## ordered InSe0.5S0.5 (P2/m)
vdW-DF-C09 results
energy of mixing from InS and InSe in the R-3m structure: 3.724 meV/atom